Simulation summary

Cs2H2SeS in Pm | HISS+SOC (remark: doubtful: it includes the strain energy of another functional's geometry) | energy of mixing from CsHS and CsHSe in the P21/m structure: 2.894 meV/atom